First-principles data

| Crystal | Case | Theory | Remark | Result |
|---|---|---|---|---|
| TiN (100) surface, no adsorbates | etch step *Ti + *NH2 + HF(g) → *Ti-F + NH3(g) (HF turning NH2 into NH3; once the site has reacted with 2 HF), simulation cell with a 1.16 nm² cross-section parallel to the surface | r2SCAN+rVV10 | its electronic state is in doubt; the saddle covers only a later part of the step | Ti-F distance at the transition state (a bond that the reaction forms) 2.69 Å; N-H distance at the transition state (a bond that the reaction forms) 1.01 Å; F-H distance at the transition state (a bond that the reaction breaks) 2.45 Å; N-Ti distance at the transition state (a bond that the reaction breaks, shorter of two) 2.24 Å; N-Ti distance at the transition state (a bond that the reaction breaks, longer of two) 4.08 Å; lower bound on the transition state's imaginary frequency 71 cm-1 |
| chlorinated rutile TiO2(110) (2.6 terminal Cl/nm², 2.6 bridging Cl/nm²) | etch step *TiCl2 + *O + HF(g) + HF(g) → *TiCl2-F + *O-H + HF(g) (HF splitting its H-F bond over TiCl2 and O, with a second HF as the proton's relay), initial bond lengths of one Ti at the site: Ti–O 1.83, 1.84, 1.96, 2.01 Å and Ti–Cl 2.47, 2.50 Å, 1.15 nm² cell | r2SCAN+rVV10 | includes the strain of a crowded layer; sensitive to the slab's thickness; the saddle covers only a later part of the step | Ti-F distance at the transition state (a bond that the reaction forms) 2.34 Å; F-H distance at the transition state (a bond that the reaction forms) 1.42 Å; O-H distance at the transition state (a bond that the reaction forms) 2.06 Å; F-H distance at the transition state (a bond that the reaction breaks, shorter of two) 0.95 Å; F-H distance at the transition state (a bond that the reaction breaks, longer of two) 0.99 Å; lower bound on the transition state's imaginary frequency 318 cm-1 |